We ran HSE06 on zinc on the gallium site neighboring manganese on the gallium site in gallium nitride (charge -1, spin 2, about Cs symmetry, nucleus: Ga with 4 N at 1.95 Å, 3.2 Å from the atom with the most spin, mean of 2 alike) and found that its ⁶⁹Ga quadrupole coupling constant is -1.93 MHz, its EFG asymmetry parameter η is 0.86, its spin-up minus spin-down electron count in the atom's Voronoi cell is 0.003 electrons, its site-projected net spin of s character (PAW sphere) is 0.002 electrons and its p-orbital spin population in the atom's PAW sphere is 0.002 electrons.

When Os on Ga's site in beta-Ga2O3 (C2/m) (charge +1, spin 1, on the Ga site with 6 O at a mean 2.00 Å, about Cs symmetry, nucleus: Ga with 6 O at 1.92 to 2.09 Å, 3.11 Å from the atom with the most spin, mean of 2 alike) is calculated with DD-PBE0 on HSE06 geometries, the ⁶⁹Ga quadrupole coupling constant is 10.5 MHz and the spin-up minus spin-down electron count in the atom's Voronoi cell is -0.002 electrons.